DFT results

Sr-La-Cu compound SrLaCu10 (Pmmm, #47); DFT-r2SCAN; unscreened plasma energy of free electrons 4.59 eV; least unscreened plasma energy over polarisations 3.67 eV; lowest plasmon 8.09 eV; plasmonic quality −ε1/ε2 at 633 nm 0.86; sunlight absorbed by an opaque piece 30 %; daylight through a 10 nm film 40 %
SrLaIr2Ga2 (P-3m1); DFT-r2SCAN; unscreened plasma energy of free electrons 4.30 eV; least unscreened plasma energy over polarisations 2.98 eV; lowest plasmon 12.57 eV; plasmonic quality −ε1/ε2 at 633 nm 0.14; sunlight absorbed by an opaque piece 42 %; daylight through a 10 nm film 27 %
Ni3IrGe4 (Pm); DFT-r2SCAN; unscreened plasma energy of free electrons 3.67 eV; least unscreened plasma energy over polarisations 2.77 eV; lowest plasmon 19.40 eV; sunlight absorbed by an opaque piece 46 %; daylight through a 10 nm film 23 %; width of hyperbolic range 0.00 eV
Sr5Au4Sn (P4/mmm); DFT-r2SCAN; unscreened plasma energy of free electrons 4.66 eV; least unscreened plasma energy over polarisations 3.21 eV; lowest plasmon 2.65 eV; width of clear window above plasmon 0.00 eV; plasmonic quality −ε1/ε2 at 633 nm 1.0; sunlight absorbed by an opaque piece 37 %